We ran MACE-MPA-0 (machine-learned potential) on Nb2CrMn (space group Fm-3m) and found that its volume per atom is 14.7 Å^3/atom.
We ran DFT-LDA on tetragonal Rh5Co (space group #123) (under 6 GPa pressure) and found that its magnetic moment per atom is 0.00 μ_B/atom.
When triclinic Cs2InBiIBr5 (space group #1) is calculated with r2SCAN meta-GGA (remark: doubtful), the ΔE_f is -1.42 eV per atom.
When monoclinic Sc8S5O7 (space group #5) is calculated with evGW0@r2SCAN, the calculated VBM–CBM gap is 3.71 eV.
When rhombohedral Na2SnTeO6 (space group #148) is calculated with CAM-B3LYP+SOC, the calculated VBM–CBM gap is 5.96 eV.
We ran r2SCAN meta-GGA on tetragonal SrLa2AlN (space group #123) and found that its ρ_0 × λ (∥ c) is 34.93 10⁻¹⁶ Ω m².
When SnSi4Ge2C (space group Pm) (+1% biaxial strain in the (001) plane) is calculated with DFT-LDA, the volume per atom is 19.0 Å^3/atom.
When PdAuAgGa (space group I-4m2) is calculated with DFT (PBEsol), the density of states N(E) averaged over approximately E_F ± 0.2 eV is 0.379 states/eV per atom and the mean magnitude of the group velocity on the Fermi surface is 7.974 10⁵ m/s.
We ran evGW0@r2SCAN on triclinic BeZnGe2Sb3P (space group #1) and found that its calculated VBM–CBM gap is 0.77 eV.
When orthorhombic Pb3SiGe4 (space group #38) is calculated with HSE06 hybrid DFT, the density of states N(E) averaged over approximately E_F ± 0.2 eV is 0.085 states/eV per atom.
We ran SCAN0 on tetragonal BaMgO2 (space group #129) (under 4 GPa pressure) and found that its calculated minimum direct band gap is 5.406 eV.
We ran DFT-LDA on Sr3STe2 (space group P-3m1) and found that its lowest Γ-point phonon frequency excluding acoustic modes (imaginary reported as negative) is 70.62 1/cm.